Computed values

InNbP2Br2 (space group Pm, No. 6), 2D slab, 1 layer by PBE+D3(BJ) → energy of cleavage 0.34 J m⁻²